DFT results

OH-terminated amorphous SiO<sub>2</sub> (4.1 OH nm⁻²), reaction O-H* + SiMe3(NEt2) → O-SiMe3* + HNEt2 (SiMe3(NEt2) = (diethylamino)trimethylsilane), 1.45 nm² supercell by optB88-vdW//r2SCAN+rVV10 (remark: r2SCAN+rVV10 missed its lab check on barriers; one patch of a glass that a learned potential made; the reference surface relaxed to a lower form; the slab has a lower form) -> ΔE‡ relative to the separated reactants -0.91 eV, largest barrier from a minimum on the path itself 0.64 eV
amorphous Al2O3 with 7.2 OH per nm², reaction [C6H6N]* + WF6 → F* + [C6H6N]WF5 at a full inhibitor layer of aniline (bound by aniline + OH* → C6H6N* + H2O; 4.5 per nm²), less one molecule per cell,, 1.11 nm² cell by optB88-vdW//r2SCAN+rVV10 (remark: not checked against measurements; from a constrained structure, not a true saddle; one patch of a glass that a learned potential made; the slab has a lower form) -> ΔE‡ relative to the separated reactants 0.57 eV, reaction barrier from the adsorbed state 1.40 eV